LaFeGe3 (I4mm, no. 107), biaxially strained by -2.25% in the (001) plane
functional: optB88-vdW
electronic density of states near the Fermi level (within about 0.2 eV): 0.506 states/eV per atom
strain-induced change in total energy: 11.62 meV/atom
avg. in-plane stress (+ = tension): -4.426 GPa

SnCSi (Imm2, no. 44), biaxially strained by -1.2% in the (001) plane
functional: r²SCAN
electronic density of states near the Fermi level (within about 0.2 eV): 0.191 states/eV per atom
strain-induced change in total energy: 2.849 meV/atom
avg. in-plane stress (+ = tension): -2.244 GPa

ZrTiSe2Te2 (P2/m)
functional: vdW-DF3-opt2
electronic density of states near the Fermi level (within about 0.2 eV): 0.306 states/eV per atom

Hf2SiC (P6_3/mmc, no. 194)
functional: MS2
electronic density of states near the Fermi level (within about 0.2 eV): 0.302 states/eV per atom

Y4ZnGa3 (P4/mmm, no. 123)
functional: rSCAN
electronic density of states near the Fermi level (within about 0.2 eV): 0.469 states/eV per atom

ZnIr2Sn2 (P-3m1, no. 164), with the lattice vectors of MgIr2Sn2
functional: r²SCAN
electronic density of states near the Fermi level (within about 0.2 eV): 0.417 states/eV per atom
orientationally averaged unscreened plasma frequency: 5.261 eV
bare in-plane plasma frequency ω_p,ab: 5.824 eV
unscreened plasma frequency along c: 3.896 eV
direction-averaged resistivity scaling figure of merit (ρ_0λ): 12.69 10⁻¹⁶ Ω m²
resistivity–mean free path product in the basal plane: 10.25 10⁻¹⁶ Ω m²

MoCuNi2 (Pmm2, no. 25)
functional: GGA-PBEsol
electronic density of states near the Fermi level (within about 0.2 eV): 1.005 states/eV per atom
Fermi velocity averaged over the Fermi surface: 2.700 10⁵ m/s
Voigt–Reuss–Hill shear modulus: 60.41 GPa
VRH-averaged elastic modulus E: 166.6 GPa
orientationally averaged unscreened plasma frequency: 4.795 eV
direction-averaged resistivity scaling figure of merit (ρ_0λ): 7.857 10⁻¹⁶ Ω m²

BaIrO2 (Cmcm)
functional: GGA-PBEsol
electronic density of states near the Fermi level (within about 0.2 eV): 0.389 states/eV per atom

LaPt3Al2 (P6/mmm, no. 191), shear strain of +6.75% between the [0001] and [11-20] directions
functional: r²SCAN+SOC
electronic density of states near the Fermi level (within about 0.2 eV): 0.316 states/eV per atom
strain-induced change in total energy: 18.55 meV/atom
shear stress: 4.836 GPa

Ni5Al3 (Cmmm, no. 65), biaxially strained by +1% in the (100) plane
functional: OFR2
electronic density of states near the Fermi level (within about 0.2 eV): 0.506 states/eV per atom
strain-induced change in total energy: 1.318 meV/atom
avg. in-plane stress (+ = tension): 1.693 GPa

Sn2SeTe (Pmmn, no. 59), with the lattice vectors of Pb2SeTe
functional: TASK
electronic density of states near the Fermi level (within about 0.2 eV): 0.016 states/eV per atom

BaCu2Sn2 (C2/m)
functional: rVV10
electronic density of states near the Fermi level (within about 0.2 eV): 0.479 states/eV per atom

Zr3MnO (Pm-3m, no. 221), -3% strain applied along the [110] axis
functional: BEEF-vdW
electronic density of states near the Fermi level (within about 0.2 eV): 0.879 states/eV per atom
spin polarisation of the electronic states near the Fermi level: -20.85 %
maximum site-projected spin moment: 3.450 Bohr magnetons
strain-induced change in total energy: 7.221 meV/atom
uniaxial stress (+ tensile, − compressive): -4.260 GPa

BaIr2Cu (R3m), -3.6% biaxial strain in the (0001) plane, other dimensions held
functional: HSE12s+SOC
electronic density of states near the Fermi level (within about 0.2 eV): 0.703 states/eV per atom
Fermi velocity averaged over the Fermi surface: 3.428 10⁵ m/s
strain-induced change in total energy: 68.48 meV/atom
avg. in-plane stress (+ = tension): -14.74 GPa

VPt (P4/mmm, no. 123), biaxially strained by +1.5% in the (100) plane
functional: vdW-DF2
electronic density of states near the Fermi level (within about 0.2 eV): 0.964 states/eV per atom
Fermi velocity averaged over the Fermi surface: 3.647 10⁵ m/s
strain-induced change in total energy: 9.035 meV/atom
avg. in-plane stress (+ = tension): 6.114 GPa

HfZrSe2Te2 (Pm, no. 6)
functional: r²SCAN+D3(BJ)
electronic density of states near the Fermi level (within about 0.2 eV): 0.102 states/eV per atom